When Al2O3 (phase not stated) is measured, the mean surface energy is 0.905 J/m² (polycrystal).
Q: What does PET-MAD-S 1.6+D3(BJ) (machine-learned potential) give for the (100) surface of θ-Al2O3 (C2/m) (17.3 Å film)?
A: The surface energy γ is 1.01 J m⁻².

Q: What does r2SCAN give for the (100) surface of tetragonal Fe2As (#129) (9.2 Å film) (remark: doubtful)?
A: The E_vac − E_F is 4.68 eV.